- amorphous SiO2 film surface with an areal OH density of 4.1/nm², PH3 adsorbed, simulation cell cross-section 1.45 nm²: rev-vdW-DF2//r2SCAN+rVV10 (remark: not checked against measurements; one patch of a glass that a learned potential made; the slab has a lower form) molecular adsorption energy (negative if bound) -0.47 eV
- non-crystalline Si3N4 with 4.3 surface NH2 and 4.3 surface NH per square nanometer, methanesulfonic acid adsorbed, simulation cell cross-section 1.16 nm²: rev-vdW-DF2//r2SCAN+rVV10 (remark: not checked against measurements; one patch of a glass that a learned potential made; the slab has a lower form) molecular adsorption energy (negative if bound) -1.00 eV
- clean (0001) surface of ruthenium, (2,4-dimethylpentadienyl)(ethylcyclopentadienyl)ruthenium adsorbed on a full inhibitor layer of (dimethylamino)trimethylsilane (bound by SiMe3(NMe2) → SiC5H14N* + ½ H2; 1.9 per nm²), less one molecule per cell,, simulation cell cross-section 1.57 nm²: optB88-vdW//r2SCAN+rVV10 (remark: not checked against measurements) molecular adsorption energy (negative if bound) -1.32 eV
- clean (110) surface of tungsten, HfI4 adsorbed, simulation cell cross-section 1.13 nm²: optB88-vdW//r2SCAN+rVV10 (remark: not checked against measurements) molecular adsorption energy (negative if bound) -4.64 eV